crystal  space group  case  functional  remark  result
AcLuS3  Cmcm  -  PBEsol  -  ΔE_f -2.19 eV/atom
InHgPTe  R3m  under biaxial strain of +3% in the (10-10) plane, other dimensions fixed  HSE12s  doubtful: the gap is so narrow that the bands may be crossed or inverted  calculated band gap 0.04 eV
Cs2SeCl4Br2  I4/mmm  +3% (001) biaxial strain  PBEsol  -  min. optical phonon freq. at Γ (imag. as negative) 36.48 cm⁻¹; average high-frequency dielectric constant 3.738; directionally averaged long-wavelength refractive index 1.933; extraordinary minus ordinary refractive index 0.107
silver magnesium gallium telluride AgMg2GaTe4  I-42m  -  r2SCAN  -  ΔE_f -0.69 eV/atom
HgCd3S3Te  Cm  -  SOGGA11  -  cell volume per atom 30.5 Å³/atom
Ca-Li-Bi compound CaLiBi  I4/mmm  using the CaMgBi cell parameters  PET-OMAD-S (machine-learned potential)  -  min. optical phonon freq. at Γ (imag. as negative) 46.04 cm⁻¹
TiMo2AlC2  P63/mmc  -  SevenNet-0 (machine-learned potential)  -  second-order elastic constant C44 57.93 GPa; ν_VRH 0.336; longitudinal sound speed in the polycrystalline material 6.427 km/s; transverse acoustic velocity v_T in polycrystalline form 3.192 km/s; elastic Debye temperature θ_D 462.4 K
Ti2MoAl2  Amm2  -  r2SCAN+rVV10  -  electronic density of states near the Fermi level (within about 0.2 eV) 0.677 states/eV per atom
PtSe2  Fd-3m  -  PET-OMAD-S (machine-learned potential)  without LO-TO splitting  top zone-centre optical mode 228 cm⁻¹
Hf-Ti-Pd compound Hf3TiPd2  P4mm  -2.4% (001) biaxial strain  r2SCAN  -  cell volume per atom 18.3 Å³/atom
NaBrF2  P63/mmc  -  DD-r2SCANH  -  calculated smallest direct gap 5.678 eV
Ta-Ru-Ir-Al compound Ta2Ru3IrAl2  P4mm  -  r2SCAN  -  a 3.071 angstrom; c-axis lattice parameter 12.36 angstrom; density 12.98 g/cm³; average nearest-neighbor distance 2.637 angstrom